Relaxed structures from a DFT study of Si on Ga's site at the Ga core of the 90° Shockley partial in GaSb (F-43m)

They can include metastable forms and reference structures, such as a clean host or a free molecule. Learned potentials proposed many of the starting structures, and made any amorphous part.

The defect in the dipole's cell (Ga287Sb288Si, charge -1), relaxed in r2SCAN:
576
Lattice="21.2393 -21.3152 0.0118 23.7565 21.3152 -0.032 0 0 17.3492" pbc="T T T"
Sb 22.109 -18.21 0.031
Ga 24.575 -17.304 0.036
Sb 24.477 -14.652 0.018
Sb 16.963 -14.649 0.027
Ga 19.469 -13.755 0.028
Ga 26.945 -13.734 0.008
Sb 11.881 -11.106 0.031
Sb 19.438 -11.091 0.019
Sb 26.909 -11.095 -0.001
Ga 14.403 -10.199 0.003
Ga 21.946 -10.205 0.014
Sb 21.981 -7.546 0.011
Ga 24.489 -6.656 0.003
Ga 31.886 -6.746 0.005
Ga 9.301 -6.621 0.023
Ga 16.982 -6.646 0.006
Sb 31.903 -4.119 -0.012
Sb 17.106 -3.985 -0.001
Sb 24.609 -3.996 0.002
Sb 39.173 -4.049 0.008
Sb 9.212 -3.949 0.029
Ga 4.151 -3.103 0.03
Ga 19.657 -3.106 0.003
Ga 27.122 -3.098 -0.009
Sb 20.007 -0.459 0.002
Sb 41.306 -0.463 0.023
Ga 1.252 0.45 0.043
Ga 22.526 0.455 -0.011
Sb 38.33 3.038 0.024
Sb 8.27 3.122 0.017
Sb 22.857 3.103 -0.003
Sb 15.517 3.234 0.003
Ga 33.076 3.897 0.046
Ga 25.386 4.005 -0.004
Ga 40.817 4.001 0.014
Ga 17.997 4.061 0
Sb 33.097 6.594 0.014
Sb 18.066 6.692 0.001
Sb 25.503 6.664 -0.002
Ga 28.029 7.541 0.002
Ga 35.63 7.507 0.009
Ga 20.552 7.574 -0.005
Sb 20.573 10.22 -0.001
Sb 28.064 10.208 0.001
Ga 15.612 11.057 0.011
Ga 23.062 11.113 -0.007
Ga 30.583 11.091 0.013
Sb 15.578 13.687 0.041
Sb 23.023 13.768 -0.007
Sb 30.556 13.764 0.003
Ga 18.035 14.623 -0.005
Ga 25.516 14.658 -0.006
Sb 25.413 17.315 -0.01
Ga 20.382 18.196 0
Ga 34.37 -3.279 0.096
Sb 3.805 -0.444 0.102
Ga 38.763 0.369 0.083
Ga 8.611 0.454 0.094
Ga 14.952 0.674 0.337
Sb 34.818 -0.728 0.427
Ga 12.662 0.675 1.323
Sb 13.227 -3.859 2.007
Sb 11.878 3.159 2.025
Sb 30.627 -11.093 2.141
Ga 13.171 -6.55 2.1
Ga 15.857 -3.044 2.144
Sb 31.081 -0.498 2.122
Ga 26.28 0.453 2.111
Ga 14.29 4.156 2.134
Ga 9.416 7.599 2.1
Sb 18.377 -18.204 2.201
Ga 20.859 -17.299 2.201
Sb 20.747 -14.644 2.19
Sb 28.189 -14.617 2.163
Ga 15.65 -13.802 2.197
Ga 23.236 -13.754 2.186
Sb 15.649 -11.11 2.182
Sb 23.196 -11.099 2.178
Ga 33.128 -10.275 2.156
Ga 10.621 -10.165 2.199
Ga 18.171 -10.208 2.19
Ga 25.686 -10.206 2.174
Sb 33.115 -7.655 2.156
Sb 25.712 -7.555 2.17
Sb 10.632 -7.462 2.188
Sb 18.21 -7.534 2.193
Ga 35.585 -6.778 2.237
Ga 20.738 -6.656 2.183
Ga 28.205 -6.672 2.158
Sb 5.456 -3.971 2.207
Sb 20.864 -3.993 2.187
Sb 28.301 -4.019 2.161
Ga 30.799 -3.154 2.166
Ga 23.394 -3.094 2.171
Ga 37.986 -3.105 2.18
Ga 7.959 -3.023 2.245
Sb 37.425 -0.524 2.182
Sb 16.408 -0.43 2.242
Sb 23.722 -0.444 2.162
Ga 18.9 0.45 2.201
Ga 42.539 0.457 2.166
Sb 34.303 2.982 2.246
Sb 4.587 3.103 2.186
Sb 19.149 3.105 2.17
Sb 26.64 3.102 2.154
Ga 36.954 3.834 2.197
Ga 21.647 4.005 2.168
Ga 29.216 3.958 2.159
Ga 7.017 4.064 2.151
Sb 29.298 6.637 2.163
Sb 36.886 6.552 2.174
Sb 21.763 6.661 2.164
Sb 14.355 6.764 2.166
Ga 31.846 7.496 2.199
Ga 16.85 7.572 2.17
Ga 24.265 7.562 2.165
Sb 16.855 10.202 2.178
Sb 24.304 10.222 2.165
Sb 31.868 10.195 2.18
Ga 19.33 11.105 2.166
Ga 26.81 11.114 2.167
Sb 19.286 13.75 2.163
Sb 26.786 13.778 2.167
Ga 21.763 14.644 2.162
Ga 29.293 14.678 2.175
Sb 21.655 17.292 2.156
Ga 24.123 18.195 2.157
Sb 23.807 20.855 2.166
Sb 35.574 -4.158 2.269
Ga 5.088 0.464 2.268
Sb 7.674 -0.358 2.424
Ga 33.576 0.398 2.435
Sb 12.661 -0.377 3.859
Ga 12.075 -2.971 4.229
Ga 38.873 0.421 4.19
Ga 10.672 4.115 4.226
Sb 10.66 6.742 4.249
Ga 26.954 -13.759 4.346
Sb 26.909 -11.116 4.339
Ga 14.389 -10.161 4.337
Ga 21.954 -10.209 4.347
Ga 29.39 -10.24 4.316
Sb 21.988 -7.552 4.344
Sb 29.387 -7.61 4.325
Sb 14.407 -7.465 4.309
Ga 31.884 -6.821 4.32
Ga 24.492 -6.658 4.339
Sb 31.898 -4.208 4.315
Sb 24.611 -4.002 4.334
Sb 39.216 -4.037 4.333
Ga 19.617 -3.084 4.35
Ga 27.116 -3.107 4.328
Sb 27.399 -0.456 4.317
Ga 29.904 0.416 4.284
Sb 15.438 3.104 4.275
Sb 22.868 3.106 4.333
Sb 8.206 3.228 4.34
Ga 17.926 3.989 4.332
Ga 25.399 4.005 4.323
Ga 40.835 4.004 4.332
Sb 18.038 6.642 4.335
Sb 25.516 6.671 4.327
Ga 20.527 7.541 4.331
Ga 35.628 7.503 4.341
Ga 13.133 7.611 4.333
Ga 28.042 7.559 4.325
Sb 13.124 10.231 4.334
Sb 20.559 10.194 4.329
Sb 28.088 10.234 4.33
Ga 23.048 11.097 4.334
Ga 30.612 11.14 4.338
Sb 23.01 13.752 4.333
Sb 30.62 13.831 4.334
Ga 18.056 14.635 4.337
Ga 25.5 14.642 4.333
Sb 25.387 17.298 4.331
Ga 20.43 18.2 4.333
Sb 22.12 -18.205 4.369
Ga 24.59 -17.301 4.367
Sb 24.479 -14.652 4.354
Sb 16.978 -14.65 4.357
Ga 19.481 -13.756 4.357
Sb 11.878 -11.107 4.362
Sb 19.448 -11.096 4.351
Ga 16.954 -6.608 4.358
Ga 9.385 -6.5 4.366
Sb 17.043 -3.935 4.366
Sb 9.412 -3.787 4.371
Ga 34.335 -3.296 4.442
Ga 4.114 -3.118 4.364
Sb 3.77 -0.457 4.37
Sb 41.404 -0.461 4.353
Sb 19.976 -0.437 4.425
Ga 15.146 0.434 4.386
Ga 1.258 0.457 4.353
Ga 22.524 0.456 4.36
Sb 30.441 3.047 4.35
Sb 38.345 3.062 4.355
Ga 33.071 3.865 4.425
Sb 33.096 6.573 4.392
Ga 15.623 11.058 4.351
Sb 15.604 13.683 4.371
Ga 8.788 0.663 4.712
Sb 33.955 -0.695 4.866
Ga 11.076 0.659 5.69
Sb 31.278 -0.623 6.278
Sb 37.779 -0.471 6.417
Sb 11.825 3.145 6.37
Ga 9.43 7.587 6.436
Sb 18.369 -18.204 6.542
Ga 20.856 -17.304 6.54
Sb 20.744 -14.646 6.531
Sb 28.192 -14.608 6.528
Ga 23.235 -13.758 6.525
Ga 15.7 -13.746 6.519
Sb 15.672 -11.073 6.502
Sb 23.193 -11.103 6.519
Sb 30.636 -11.094 6.481
Ga 10.62 -10.168 6.53
Ga 18.191 -10.196 6.515
Ga 25.684 -10.215 6.509
Ga 33.123 -10.234 6.511
Sb 25.707 -7.564 6.509
Sb 33.117 -7.61 6.513
Sb 10.63 -7.467 6.533
Sb 18.227 -7.533 6.508
Ga 35.607 -6.779 6.55
Ga 20.75 -6.654 6.51
Ga 28.2 -6.689 6.496
Ga 13.166 -6.554 6.498
Sb 5.43 -4.005 6.521
Sb 20.874 -3.998 6.503
Sb 28.281 -4.046 6.497
Sb 13.216 -3.861 6.483
Ga 30.769 -3.203 6.455
Ga 23.401 -3.099 6.502
Ga 37.985 -3.137 6.495
Ga 7.921 -3.05 6.52
Sb 23.735 -0.45 6.514
Ga 26.243 0.474 6.491
Ga 42.6 0.467 6.506
Sb 4.591 3.118 6.525
Sb 19.126 3.094 6.505
Sb 26.621 3.117 6.5
Ga 14.31 4.013 6.46
Ga 21.638 3.992 6.497
Ga 29.18 3.998 6.489
Ga 37.049 3.983 6.522
Ga 7.033 4.074 6.528
Sb 14.335 6.661 6.48
Sb 21.757 6.654 6.5
Sb 29.282 6.665 6.502
Sb 36.948 6.654 6.511
Ga 16.822 7.537 6.502
Ga 24.263 7.548 6.497
Ga 31.823 7.534 6.526
Sb 16.846 10.176 6.515
Sb 24.301 10.208 6.5
Sb 31.86 10.22 6.513
Ga 19.328 11.077 6.498
Ga 26.807 11.095 6.5
Sb 19.297 13.722 6.492
Sb 26.775 13.758 6.5
Ga 21.769 14.643 6.507
Ga 29.279 14.65 6.498
Sb 21.67 17.296 6.505
Ga 24.14 18.204 6.51
Sb 23.885 20.872 6.532
Sb 35.586 -4.153 6.584
Ga 15.809 -3.004 6.558
Ga 4.863 0.458 6.578
Ga 18.668 0.455 6.583
Sb 34.53 3.038 6.594
Sb 7.341 -0.434 6.652
Sb 16.064 -0.345 6.734
Ga 35.32 0.466 6.802
Sb 11.086 -0.414 8.198
Ga 30.095 0.428 8.497
Ga 29.414 -10.202 8.65
Sb 14.443 -7.516 8.644
Sb 39.21 -4.086 8.65
Ga 11.718 -3.009 8.558
Sb 27.511 -0.454 8.601
Ga 38.908 0.423 8.598
Sb 30.47 3.074 8.628
Ga 10.693 4.106 8.552
Sb 10.653 6.727 8.603
Ga 13.139 7.57 8.642
Sb 13.129 10.194 8.648
Sb 22.121 -18.204 8.714
Ga 24.587 -17.298 8.695
Sb 16.969 -14.639 8.697
Sb 24.488 -14.644 8.694
Ga 19.476 -13.749 8.698
Ga 26.959 -13.727 8.691
Sb 11.879 -11.098 8.702
Sb 19.441 -11.086 8.691
Sb 26.926 -11.083 8.682
Ga 14.402 -10.196 8.675
Ga 21.948 -10.202 8.685
Sb 29.431 -7.559 8.663
Sb 21.981 -7.544 8.684
Ga 24.489 -6.655 8.676
Ga 31.924 -6.692 8.676
Ga 9.302 -6.618 8.705
Ga 16.98 -6.645 8.68
Sb 17.102 -3.983 8.671
Sb 24.608 -3.996 8.674
Sb 31.967 -4.046 8.662
Sb 9.215 -3.946 8.708
Ga 4.157 -3.105 8.709
Ga 19.652 -3.104 8.677
Ga 27.118 -3.094 8.657
Sb 19.997 -0.456 8.681
Sb 41.404 -0.461 8.666
Ga 22.516 0.458 8.664
Sb 8.279 3.117 8.663
Sb 22.854 3.106 8.672
Sb 38.349 3.057 8.689
Sb 15.522 3.238 8.671
Ga 33.079 3.891 8.706
Ga 25.384 4.007 8.669
Ga 40.841 4.014 8.683
Ga 18.001 4.063 8.673
Sb 33.097 6.592 8.681
Sb 18.069 6.694 8.673
Sb 25.501 6.666 8.672
Ga 28.027 7.542 8.676
Ga 35.625 7.519 8.672
Ga 20.553 7.575 8.67
Sb 20.574 10.222 8.674
Sb 28.064 10.209 8.676
Ga 15.616 11.055 8.683
Ga 23.065 11.11 8.672
Ga 30.582 11.094 8.686
Sb 15.589 13.686 8.712
Sb 23.027 13.764 8.675
Sb 30.556 13.767 8.675
Ga 18.058 14.591 8.657
Ga 25.519 14.655 8.674
Sb 25.418 17.312 8.677
Ga 20.408 18.188 8.669
Ga 34.473 -3.263 8.798
Sb 3.819 -0.446 8.814
Ga 1.283 0.46 8.769
Ga 8.637 0.452 8.776
Ga 14.96 0.679 9.013
Sb 35 -0.68 9.238
Ga 12.67 0.673 9.996
Sb 37.586 -0.644 10.625
Sb 13.233 -3.864 10.68
Sb 11.889 3.16 10.684
Sb 28.198 -14.641 10.847
Sb 30.626 -11.096 10.816
Ga 33.128 -10.282 10.826
Ga 25.689 -10.201 10.848
Sb 33.114 -7.659 10.827
Sb 25.716 -7.55 10.842
Ga 28.21 -6.665 10.828
Ga 13.176 -6.555 10.777
Sb 28.305 -4.011 10.824
Ga 38.003 -3.254 10.836
Ga 23.389 -3.094 10.84
Ga 30.803 -3.141 10.834
Ga 15.861 -3.047 10.821
Sb 31.074 -0.482 10.757
Sb 23.715 -0.444 10.835
Ga 26.268 0.456 10.78
Sb 19.148 3.105 10.846
Sb 26.637 3.102 10.826
Ga 36.927 3.847 10.844
Ga 7.022 4.028 10.797
Ga 21.647 4.006 10.845
Ga 29.216 3.953 10.83
Ga 14.298 4.159 10.803
Sb 29.298 6.633 10.835
Sb 36.88 6.562 10.836
Sb 21.763 6.664 10.841
Sb 14.356 6.765 10.837
Ga 9.417 7.595 10.766
Ga 16.853 7.569 10.843
Ga 24.266 7.563 10.842
Sb 24.307 10.224 10.844
Sb 31.868 10.196 10.849
Ga 19.332 11.1 10.844
Ga 26.814 11.117 10.844
Sb 19.287 13.745 10.846
Sb 26.793 13.783 10.846
Ga 21.763 14.641 10.843
Sb 21.65 17.292 10.841
Ga 24.118 18.196 10.84
Sb 18.381 -18.195 10.876
Ga 20.866 -17.291 10.877
Sb 20.745 -14.638 10.865
Ga 15.65 -13.8 10.865
Ga 23.234 -13.748 10.855
Sb 15.647 -11.109 10.854
Sb 23.198 -11.095 10.85
Ga 10.622 -10.168 10.873
Ga 18.17 -10.209 10.862
Sb 10.638 -7.469 10.861
Sb 18.208 -7.535 10.866
Ga 35.593 -6.819 10.919
Ga 20.736 -6.657 10.855
Sb 5.467 -3.958 10.889
Sb 20.861 -3.994 10.859
Ga 7.987 -3.038 10.947
Sb 16.398 -0.43 10.928
Ga 18.893 0.45 10.884
Ga 42.51 0.467 10.858
Sb 34.28 2.997 10.927
Sb 4.578 3.114 10.865
Ga 31.843 7.498 10.864
Sb 16.857 10.198 10.851
Ga 29.304 14.684 10.851
Sb 23.778 20.854 10.86
Sb 35.567 -4.197 10.985
Ga 5.07 0.483 10.978
Sb 7.689 -0.342 11.141
Ga 33.555 0.414 11.139
Sb 12.635 -0.378 12.529
Ga 12.093 -2.981 12.905
Ga 29.91 0.408 12.947
Ga 38.634 0.431 12.95
Sb 15.437 3.105 12.948
Ga 10.703 4.107 12.884
Sb 10.649 6.733 12.921
Sb 22.115 -18.201 13.047
Ga 24.582 -17.286 13.042
Sb 16.961 -14.657 13.031
Sb 24.47 -14.643 13.028
Ga 19.47 -13.763 13.031
Ga 26.952 -13.767 13.017
Sb 11.88 -11.112 13.035
Sb 19.441 -11.101 13.024
Sb 26.906 -11.122 13.012
Ga 14.39 -10.165 13.013
Ga 21.948 -10.214 13.019
Ga 29.386 -10.246 12.99
Sb 21.985 -7.556 13.015
Sb 29.379 -7.617 12.997
Sb 14.411 -7.469 12.985
Ga 31.879 -6.838 12.993
Ga 24.488 -6.657 13.009
Ga 16.957 -6.61 13.033
Ga 9.392 -6.526 13.044
Sb 31.878 -4.224 12.981
Sb 39.193 -4.054 13.048
Sb 24.606 -4.002 13.002
Sb 17.046 -3.938 13.041
Ga 4.11 -3.12 13.042
Ga 19.62 -3.085 13.026
Ga 27.111 -3.105 12.991
Sb 27.397 -0.454 12.98
Sb 41.221 -0.465 12.962
Ga 1.216 0.459 13.042
Ga 22.528 0.455 13.038
Sb 30.437 3.044 13.026
Sb 22.869 3.106 13.008
Sb 38.306 3.085 13.007
Sb 8.22 3.221 13.034
Ga 17.928 3.989 13.009
Ga 25.4 4.003 12.999
Ga 40.826 3.994 13.002
Sb 18.037 6.641 13.011
Sb 25.518 6.669 13.003
Ga 20.526 7.542 13.01
Ga 35.626 7.499 13.016
Ga 13.129 7.595 13.006
Ga 28.044 7.556 12.999
Sb 13.116 10.216 13.007
Sb 20.557 10.196 13.011
Sb 28.09 10.231 13.005
Ga 15.619 11.033 13.027
Ga 23.047 11.097 13.012
Ga 30.614 11.135 13.012
Sb 23.008 13.753 13.014
Sb 30.623 13.827 13.01
Ga 18.044 14.614 13.022
Ga 25.499 14.642 13.01
Sb 25.382 17.298 13.011
Ga 20.395 18.2 13.005
Sb 9.44 -3.811 13.05
Ga 34.303 -3.296 13.139
Sb 3.732 -0.463 13.05
Sb 19.979 -0.439 13.102
Ga 15.128 0.44 13.07
Ga 33.054 3.892 13.106
Sb 33.088 6.589 13.062
Sb 15.598 13.655 13.058
Si 8.754 0.693 13.377
Sb 33.813 -0.701 13.549
Ga 11.069 0.658 14.365
Sb 31.219 -0.671 14.97
Sb 11.807 3.147 15.049
Ga 30.74 -3.261 15.133
Ga 14.312 4 15.137
Ga 9.428 7.577 15.114
Sb 18.344 -18.209 15.214
Ga 20.838 -17.311 15.212
Sb 20.728 -14.653 15.206
Sb 28.19 -14.62 15.195
Ga 15.696 -13.751 15.2
Ga 23.22 -13.764 15.202
Sb 15.671 -11.077 15.179
Sb 23.182 -11.109 15.193
Sb 30.628 -11.106 15.155
Ga 33.116 -10.25 15.185
Ga 10.625 -10.181 15.207
Ga 18.19 -10.199 15.192
Ga 25.674 -10.221 15.179
Sb 25.694 -7.571 15.179
Sb 33.102 -7.63 15.189
Sb 10.638 -7.481 15.211
Sb 18.228 -7.536 15.184
Ga 35.59 -6.798 15.226
Ga 20.752 -6.657 15.184
Ga 28.187 -6.704 15.168
Ga 13.171 -6.56 15.175
Sb 28.25 -4.061 15.166
Sb 5.439 -3.993 15.195
Sb 20.878 -4 15.178
Sb 13.224 -3.865 15.162
Ga 7.944 -3.058 15.171
Ga 23.406 -3.1 15.176
Ga 37.93 -3.136 15.199
Ga 15.816 -3.005 15.234
Sb 23.747 -0.452 15.189
Sb 37.619 -0.479 15.191
Ga 42.44 0.445 15.169
Ga 4.845 0.481 15.223
Ga 26.26 0.468 15.168
Sb 4.575 3.132 15.199
Sb 19.126 3.094 15.182
Sb 26.622 3.114 15.176
Ga 21.64 3.991 15.173
Ga 29.178 3.994 15.166
Ga 37.029 3.974 15.215
Ga 7.023 4.06 15.241
Sb 36.945 6.647 15.185
Sb 14.326 6.651 15.158
Sb 21.759 6.653 15.176
Sb 29.283 6.661 15.177
Ga 16.817 7.526 15.179
Ga 24.266 7.549 15.172
Ga 31.822 7.534 15.207
Sb 16.841 10.166 15.196
Sb 24.304 10.21 15.175
Sb 31.861 10.218 15.19
Ga 19.319 11.079 15.179
Ga 26.812 11.098 15.175
Sb 19.282 13.727 15.185
Sb 26.782 13.763 15.174
Ga 21.753 14.65 15.179
Ga 29.289 14.655 15.174
Sb 21.644 17.307 15.181
Ga 24.116 18.208 15.179
Sb 23.772 20.868 15.179
Sb 35.544 -4.179 15.27
Sb 7.349 -0.403 15.265
Ga 18.67 0.454 15.259
Sb 34.5 3.068 15.264
Sb 16.063 -0.345 15.41
Ga 35.116 0.472 15.483
Sb 11.057 -0.416 16.867
Ga 11.714 -3.015 17.227
Ga 30.117 0.433 17.216
Ga 10.685 4.104 17.244
Ga 29.396 -10.227 17.324
Sb 29.399 -7.592 17.337
Sb 14.445 -7.518 17.322
Sb 27.531 -0.457 17.282
Sb 30.47 3.081 17.309
Sb 10.65 6.726 17.283
Ga 13.136 7.568 17.322
Sb 13.125 10.192 17.325
